According to DD-PBE0 on HSE06 geometries, the complex formed by a Sc atom occupying a Si lattice site and a Sc atom occupying a Si lattice site in 4H-SiC (4H polytype, charge -1, spin 1/2, on the quasi-cubic site of Si and the quasi-cubic site of Si, about C1 symmetry, nucleus: Si with 4 C at 1.81 to 1.89 Å, 1.81 Å from the atom with the most spin, mean of 2 alike) has an integrated spin magnetization in the atom's Voronoi volume of 0.004 electrons. At the r²SCAN on HSE06 geometries level, a Mn atom occupying a Hf lattice site in zircon-type HfSiO4 (charge -2, spin 5/2, about D2d symmetry, nucleus: Si with 4 O at 1.60 to 1.64 Å, 3.61 Å from the atom with the most spin, mean of 4 alike) shows an integrated spin magnetization in the atom's Voronoi volume of 0.004 electrons. At the PBEsol on HSE06 geometries level, the complex formed by a vacancy on the O sublattice and a Sr atom occupying a Hf lattice site in ferroelectric orthorhombic HfO2 (charge +1, spin 1/2, on the O site with 3 Hf at a mean 2.10 Å, about C1 symmetry, nucleus: Hf with 7 O at 2.09 to 2.24 Å, 3.79 Å from the atom with the most spin) (remark: this charge is never the stable one; the electron may be partly the host's own) shows an integrated spin magnetization in the atom's Voronoi volume of 0.001 electrons. At the r²SCAN on HSE06 geometries level, N on O's site next to a vacancy of Mg in MgO [Fm-3m] (charge -1, spin 1, about C2v symmetry, nucleus: O with 6 Mg at 2.09 to 2.11 Å, 3.01 Å from the atom with the most spin, mean of 2 alike) shows an integrated spin magnetization in the atom's Voronoi volume of -0.004 electrons.